compound, space group, system, theory, remark, result
Y₄Zn₃Sn, "R-3m, #166", "(10-10) surface, 7.3 Å thick", HSEsol, -, calculated VBM–CBM gap 0.00 eV
LaPt2ZnSi, P4/nmm, "neutral C interstitial, 30-atom cell", vdW-DF3-opt2, -, density of states N(E) averaged over approximately EF ± 0.4 eV 0.550 states/eV per atom
Ag2CuTaTe4, P-42m, "Zn substituting for Cu, 1 in 4", hybrid DFT (HSE06), doubtful: it includes the strain energy of another functional's geometry, substitution energy E_sub 0.82 eV
Cd₂ZnS₂Se, "Cm, #8", "neutral sulfur-site vacancy (V_S) (next to 4 Cd), 24-site supercell, all Δμ = 0 relative to the elemental phases", rev-vdW-DF2, doubtful: it includes the strain energy of another functional's geometry, E_f 2.28 eV
Cr₂Rh₃, "I4/mmm, #139", "(101) surface, 7.8 Å thick", DFT (r2SCAN), doubtful, work function 4.29 eV
Y₂ScAu₂, "P4/mbm, #127", -, HSE12, -, calculated VBM–CBM gap 0.00 eV
Ta2NbWC2, P3m1, "(11-20) surface, 4.6 Å film", DFT (LDA), -, calculated VBM–CBM gap 0.00 eV
Ga₂B₄As₃Sb₃, "P3m1, #156", "aluminum dopant on a boron site (Al_B) (site 3 of 4), site fraction 1/12", hybrid DFT (HSE06), doubtful: it includes the strain energy of another functional's geometry, substitution energy E_sub 0.07 eV